Formula  Case  Method  Remark  Result
Ti(CH3C(CH2)CH3)Cl3 adsorbed on Al-terminated γ-TiAl(110)  -  rev-vdW-DF2  this method missed its lab check; some starts fell apart, so it may be short-lived  formation energy (against Ti(s), CH4(g), HCl(g) and H2(g)) -2.70 eV
SiHF on the (0001) surface of ruthenium  -  RPBE//rev-vdW-DF2  the same calculation in rev-vdW-DF2 missed its lab check; a bond is so stretched that an adsorbate may be little more than its pieces; some starts fell apart, so it may be short-lived  formation energy (against HF(g), SiH4(g) and H2(g)) -2.53 eV
adsorbed cyclo[CH(SiI₂)CHCHCHCH] on C54-phase TiSi₂(111) (Si termination)  -  RPBE//rev-vdW-DF2  the same calculation in rev-vdW-DF2 missed its lab check  formation energy (against HI(g), SiH4(g), CH4(g) and H2(g)) 5.55 eV
adsorbed AlH(CH₃) on the aluminum-terminated (001) surface of θ-phase CuAl₂ precovered by 21.9 copper atoms per square nanometer  supercell area of 1.46 nm²  rev-vdW-DF2  this method missed its lab check on clean surfaces; the surface itself rearranges; a bond is so stretched that an adsorbate may be little more than its pieces; the layer rearranges into a lower form than its reference; an adsorbed state may be short-lived; the layer has a lower arrangement that the search missed; the layer is metastable  formation energy (against Al(s) and CH4(g)) -0.99 eV; change in adsorption energy from the clean surface (positive if weaker) -0.99 eV
HCOO adsorbed on Cu(111)  -  r²SCAN+rVV10//rev-vdW-DF2  the same calculation in rev-vdW-DF2 missed its lab check  formation energy (against H2O(g), CH4(g) and H2(g)) 1.38 eV
F_O in amorphous In-Zn oxide (In:Zn = 1:5)  site: O, original coordination: 2 Zn (1.98, 2.01 Å) + 2 In (2.16, 2.23 Å), Fermi level: CBM, reference states: ½F₂ and ½O₂  HISS  a learned potential made the glass; not checked against measurements; one site in one model; in a larger cell the conduction band may take its electrons  formation energy (charge -1) 0.74 eV
SiH2I adsorbed on Si-terminated PtSi(011) (axes b < a < c) precovered with 6.3 Cl per nm²  supercell area of 1.58 nm²  r²SCAN+rVV10//rev-vdW-DF2  the same calculation in rev-vdW-DF2 missed its lab check on clean surfaces  formation energy (against SiH4(g), HI(g) and H2(g)) -0.94 eV; change in adsorption energy from the clean surface (positive if weaker) 1.04 eV
an interstitial N2 molecule in amorphous In-Zn oxide (In:Zn = 1:3)  mean over sites beside voids, Fermi level at the conduction band minimum, against N2 gas  DFT-r2SCAN  a learned potential made the glass; not checked against measurements; without dispersion  formation energy (charge 0) 1.52 eV